Simulation summary

We ran HISS on triclinic V2O2IBr3 (P1) and found that its largest on-site spin moment is 0.862 μB.
We ran LDA on hexagonal Al2Sc (P6/mmm) and found that its electronic density of states near the Fermi level (within about 0.2 eV) is 0.368 states/eV per atom and its mean Fermi velocity ⟨vF⟩ is 5.664 10⁵ m/s.
We ran HSE06 on cubic rubidium hexafluorotantalate (RbTaF6) (Fm-3m) and found that its theoretical band-gap energy is 8.8 eV.
When orthorhombic Al2Ga3AsSb4 (Imm2) is calculated with PBEsol, the modulus of rigidity (Hill average) is 31.85 GPa, the Hill Young's modulus EH is 80.17 GPa, the ν (Hill average) is 0.259, the Vickers hardness (empirical model) is 4.809 GPa and the longitudinal acoustic velocity (polycrystalline average) is 4.433 km/s.
When orthorhombic AlB3P2Sb2 (Cmm2) (at 6 GPa) is calculated with LDA (remark: without LO-TO splitting), the top zone-centre optical mode is 668 cm^-1.
When As5P3 (P3m1) is calculated with LDA (remark: doubtful: it relaxed to a cell whose proportions differ from the given one's by over 8%), the E_form is 0.1 eV per atom.
When tetragonal AuRaSeF (P4/nmm) (-1% biaxial strain in the (110) plane) is calculated with PBEsol, the average volume per atom is 22 Å³/atom.
When trigonal Al3In3NP5 (P3m1) (+1.5% uniaxial strain along [1-100]) is calculated with r²SCAN+D4, the strain energy per atom is 1.635 meV atom⁻¹ and the uniaxial stress (tension positive) is 1.708 GPa.
When cubic WV4Ti (F-43m) (+2% biaxial strain in the (001) plane) is calculated with WC, the electronic density of states near the Fermi level (within about 0.2 eV) is 1.468 states/eV per atom.
We ran HSE06 on monoclinic Sn2WZrSe6S2 (C2/m) and found that its theoretical band-gap energy is 0.0 eV.
When hexagonal TiHf2N (P6_3/mmc) is calculated with r2SCAN (remark: without LO-TO splitting), the top zone-centre optical mode is 487 cm^-1.
When tetragonal Ag3AuY2 (P4mm) is calculated with AM05, the electronic density of states near the Fermi level (within about 0.2 eV) is 0.399 states/eV per atom.